Simulation summary

## Li2LaTbO2Se2 [P4mm]
DFT (r2SCAN) results
remark: 4f levels left out
E_above_hull: 21 meV per atom
mass per unit volume: 5.78 g/cm3

## Au3GaAl2 [P2_1/m]
DFT (r2SCAN) results
resistivity × MFP, worst axis: 23.6 ×10⁻¹⁶ Ω m²